Simulation summary

Na9SbP2 (Immm) was studied in GGA-PBEsol (remark: doubtful: the cell and its end members may not have kept one structure), where its mixing energy relative to Na3P and Na3Sb in the Fm-3m structure equals 8.193 meV/atom.